First-principles data

Formula	Symmetry	System	Functional	Remark	ω_max(Γ) [cm⁻¹]
C9H6FeO8	P-1, no. 2	under 1 GPa	HSE06+D3(BJ)	without LO-TO splitting	3221
Cu2AlGaO4	R-3m	-	PBEsol	without LO-TO splitting	774
Cu2CdSnSeS3	P1	-	SevenNet-l3i5 (machine-learned potential)	without LO-TO splitting	297
As3 Bi1 Ga1 In3	P4/mmm, no. 123	-	PET-OMAD-S (machine-learned potential)	without LO-TO splitting	199
In4 Mg1 Mn1 Se8	R3m, no. 160	-	PET-OMat-S (machine-learned potential)	not the ground state; without LO-TO splitting	253
Ti3Pb	Pm-3m	-	PET-OMat-S (machine-learned potential)	without LO-TO splitting	234
Co6 Mn5 Pt1	Cmmm, no. 65	-	MACE-MPA-0 (machine-learned potential)	without LO-TO splitting	257
Co1 Hf1 Ru1 Zr1	F-43m, no. 216	-	MACE-MPA-0 (machine-learned potential)	without LO-TO splitting	177
Au1 F6 Ru1	R-3, no. 148	-	MACE-MPA-0 (machine-learned potential)	without LO-TO splitting	518
Al3 Co1 Pt2	P4/mmm, no. 123	-	PET-OMat-S (machine-learned potential)	without LO-TO splitting	344
Mo1 S2 Se2 W1	P-6m2, no. 187	-	GFN1-xTB (tight binding)	doubtful: it relaxed to a cell whose proportions differ from the given one's by over 8%; without LO-TO splitting	398
Al2 Ge1 S1	I-42d, no. 122	-	MACE-MPA-0 (machine-learned potential)	without LO-TO splitting	378
Cs2 S4 Sr1 Zn2	C2/m, no. 12	-	PBEsol	without LO-TO splitting	315
Sn1 U1	P63/mmc, no. 194	-	MACE-MPA-0 (machine-learned potential)	without LO-TO splitting	135
IrRhSn4	P4/mmm	-	PET-OMat-S (machine-learned potential)	without LO-TO splitting	167
Ca3La6BC2Ga3	C2/m	-	MACE-MPA-0 (machine-learned potential)	without LO-TO splitting	371
Nb3 P4 Ti1	Pmm2, no. 25	-	PBEsol	without LO-TO splitting	422
Lu3AlO	Pm-3m	-	r2SCAN	without LO-TO splitting	431
B1 In1 N2	R3m, no. 160	-	PBEsol	without LO-TO splitting	1152
Ce1 In1 Pd2	Fm-3m, no. 225	-	SevenNet-0 (machine-learned potential)	without LO-TO splitting	106
Er1 Pt4 Si3 Sr2	P-4m2, no. 115	-	PET-OMat-S (machine-learned potential)	without LO-TO splitting	322
C3H5Cl5NNb	Pna21, no. 33	-	r²SCAN+D3(BJ)	without LO-TO splitting	3149
Hf1 Hg1 Ni4	F-43m, no. 216	-	SevenNet-l3i5 (machine-learned potential)	without LO-TO splitting	328
Ru1 Ti7	I4/mmm, no. 139	-	MACE-MPA-0 (machine-learned potential)	without LO-TO splitting	230
Cl6 K1 Na1 Np1	Cm, no. 8	-	MACE-MPA-0 (machine-learned potential)	without LO-TO splitting	274
Mg1 S2 Zn1	R3m, no. 160	-	r2SCAN	without LO-TO splitting	395
Au6 In2 Ni1	C2/m, no. 12	-	SevenNet-l3i5 (machine-learned potential)	without LO-TO splitting	140
Co1 Mn2 Pb1	F-43m, no. 216	-	PBEsol	without LO-TO splitting	235
C34H28N4	C2/m, no. 12	under 3 GPa	HSE06+D3(BJ)	without LO-TO splitting	3292
Mg7 O8 Sn1	R-3m, no. 166	-	MACE-MPA-0 (machine-learned potential)	without LO-TO splitting	604
C22H18O2	P-1, no. 2	under 1 GPa	r²SCAN+D3(BJ)	without LO-TO splitting	3242
MgTaRh2	P4/mmm	-	HSE06	doubtful: it relaxed to a cell whose proportions differ from the given one's by over 8%; without LO-TO splitting	320